Calculations on an In atom (bonded to 5 O; 3.26 Å from the defect) at interstitial H (charge +1; as a hydroxyl; nearest metals Ga at 2.4 Å, Zn at 2.4 Å, Zn at 2.6 Å, Zn at 2.9 Å and Zn at 3.2 Å) in a-InGaZnO4 (cooling rate 270 K/ps) with r²SCAN (remark: such values missed their lab check, which had only other elements; a learned potential made the glass) yield a ¹¹⁵In NMR quadrupolar coupling parameter C_Q of -149 MHz and a η_Q of 0.78.
Calculations on an In atom (bonded to 6 O; to 7 O without the defect; 2.60 Å from the defect) at an O vacancy (charge 0; the missing O was bonded to 4 In; nearest metals In at 1.7 Å, In at 2.3 Å, In at 2.6 Å, In at 2.7 Å and Ga at 3.4 Å) in amorphous In-Ga-Zn-O (In:Ga:Zn = 10:1:1) with r²SCAN (remark: such values missed their lab check, which had only other elements; a learned potential made the glass; it may ionize in a larger cell) yield a ¹¹⁵In NMR quadrupolar coupling parameter C_Q of -148 MHz and a η_Q of 0.61.